Calculations on an ordered monolayer of the alkyne C12H5F17 (R-C≡CH → RCC* + ½ H2, R = 1H,1H,2H,2H-perfluorodecyl) on clean tungsten (110) surface (1-molecule cell, 2.36 molecules/nm²) with rev-vdW-DF2 yield a number of tail bonds in the gauche conformation of 0 per cell, an average number of molecule–surface bonds of 6 per molecule and a bond length ⟨r(C_mol–W_surf)⟩ of 2.22 Å.

Calculations on C₆H₁₂NO₄⁻(aq) (singlet, protonated at alcohol O ×2; ligand, in any protonation state: bicinate) with ωB97M-V/SMD//B3LYP-D4 with no outer waters yield a highest occupied MO energy of -7.805 eV, a LUMO eigenvalue (state may have diffuse character) of 1.123 eV, a continuum solvation energy of -266.5 kJ/mol and a μ (center-of-mass origin) of 12.23 D.

Calculations on a C atom (in C2H5; bonded to 3 H and C) of reacted AlEt3 (split into C4H10Al (on O) and C2H5 (on Ga)) on pristine am-InGaZnO₄ surface (adsorbed at a surface density of 0.86 × 10¹⁴ per cm²) with PBEsol ΔSCF on r2SCAN+rVV10 geometries (remark: not checked against measurements; one small patch, and a learned potential made the glass; other products may be lower) yield a carbon 1s core-electron binding energy shift (ΔCEBE) relative to the C site bonded to 3 H and one C in gaseous Al(C2H5)3 of 0.19 eV.

Calculations on the aqueous conversion of [Co(NH3)2(OH)(H2O)3]⁺ (octahedral, quartet) to [Co(NH3)2(OH)(H2O)2]⁺ (trigonal bipyramidal, quartet) (balanced with H2O(l)) with LC-ωPBE-D3(BJ)/SMD//B3LYP-D4 with no outer waters (remark: not checked against measurements) yield a standard ΔG at 25 °C of -14.5 kJ/mol.

Calculations on the vacancy–vacancy complex (Va_{O}–Va_{Si}) in low quartz (silica) (net spin moment: 0 μB for charge 0, 1 μB for charge -1, metastable defect configuration for charge -1) with HISS (remark: this method missed its lab check) yield a (0/−1) defect level above the top of the valence band of 4.61 eV and a (0/−1) defect level below the bottom of the conduction band of 4.36 eV.

With HISS, we obtain for an N vacancy in the near-interface region of a SiO₂/Si₃N₄ heterostructure (in a-Si₃N₄ 3.1 Å from interface 1, at a site bound to 3 Si, Fermi energy at the a-Si₃N₄ valence-band edge, against the isolated N₂ molecule) (remark: one site in one model; a nearby site is lower; a lower state of another sort isn't counted; not checked against measurements) a defect formation energy in charge state -2 of 12.11 eV.

With RPBE//rev-vdW-DF2, we obtain for RuO(C₆H₆)* dissociation to Ru(C₆H₆)* + O* at the (10-15) surface of ruthenium (remark: a bond is so stretched that an adsorbate may be little more than its pieces; the barrier may be too low, as DFT didn't follow the whole path) an energy barrier for the surface reaction from the adsorbed initial state of 0.24 eV.

With r2SCAN+rVV10, we obtain for lone magnesium atom on a free-standing one-layer 1H-MoSe₂ membrane with one vacant Se column (two Se atoms missing) (remark: this method missed its lab check) a depth of the deepest binding site below the free-atom energy (positive if bound) of 1.46 eV, an energy at the top of the pass-through barrier, relative to the atom far from the sheet of 0.76 eV, an energy relative to bulk Mg at its deepest site of 0.35 eV, an energy of the penetration transition state referenced to bulk Mg of 2.58 eV, an energy change from an adatom on the pristine sheet to the most stable site of -1.03 eV and a relative energy of the pass-through transition state (zero: adatom on pristine sheet) of 1.19 eV.

With PBE0-D3(BJ)//ωB97X-D3(BJ), we obtain for the reaction NiCl₂(PH₃)(g) + e⁻ → NiCl₂⁻(g) + PH₃⁺(g) + e⁻ (remark: not checked against measurements) a thermodynamic threshold energy at 0 K of 7.75 eV.

With PBEsol (partly with r2SCAN force constants) + T-matrix and Boltzmann transport, we obtain for Mg-site Hf (Hf_{Mg}) in magnesium oxide (MgO) in Fm-3m, no. 225 (charge state +2, free-carrier scattering neglected) (remark: the same calculation in r2SCAN missed its lab check on dopants that give free carriers; the defect's scattering is probably a little low) a threshold defect concentration (10% decrease in lattice thermal conductivity κ_lat, 300 K) of 1.6e+19 cm⁻³ and a threshold defect concentration (50% decrease in lattice thermal conductivity κ_lat, 300 K) of 2.2e+20 cm⁻³.

With rev-vdW-DF2, we obtain for SiCH3 adsorbed on Si-terminated PtSi(011) (axes b < a < c) a nearest-neighbour distance from adsorbate Si to surface Si of 2.40 Å, a d(Si_ads–Pt_surf), shortest of 2.41 Å, a d(C–H) in the adsorbate of 1.10 Å and a d(C–Si) in the adsorbate of 1.88 Å.

Calculations on P on Si's site next to interstitial C in 4H-SiC in P63mc (4H polytype, charge -1, on the Si site with 4 C at 1.89 to 1.90 Å, atom: P with 4 C at 1.62 to 1.83 Å, part of the defect) with r²SCAN yield a ground-state q_Bader(P) of 2.46 e.

Calculations on gaseous Mo(cod)⁺ (quartet, cation of: (1,5-cyclooctadiene)molybdenum) with PBE0-D3(BJ)//ωB97X-D3(BJ) (remark: a ground state's spin is unsure) yield a ΔE_elec (doublet − quartet) of 0.12 eV.

With PBE0-D3(BJ)//ωB97X-D3(BJ), we obtain for the vapor-phase elimination of atomic F from SiF₃(NiPr₂) to give SiF₂(NiPr₂) (remark: not checked against measurements) a bond dissociation energy (BDE) at 0 K of 6.73 eV.

With PBE0-D3(BJ)//ωB97X-D3(BJ), we obtain for gas-phase negative ion formation via e⁻ + HfCl₃(NH₃) → HfCl₂(NH₃)⁻ + Cl (remark: not checked against measurements) a thermodynamic threshold energy at 0 K of 4.76 eV.

Calculations on the reaction Ru(EtCp)2 → Ru(EtCp)* + EtCp* (Ru(EtCp)2 = bis(ethylcyclopentadienyl)ruthenium) at a full inhibitor layer of hexanethiol (bound by HexSH → C6H13S* + ½ H2; 6.1 per nm²) on pristine Cu(111) (1.48 nm² supercell, gas pressure 10 Pa) with transition-state theory on rev-vdW-DF2//r2SCAN+rVV10 (remark: not checked against measurements; from a constrained structure, not a true saddle; the inhibitors move aside, over an unknown barrier; with estimated vibrations) yield a decadic logarithm of the rate coefficient in s⁻¹ for reaction out of the adsorbed state at 250 °C of -99.8.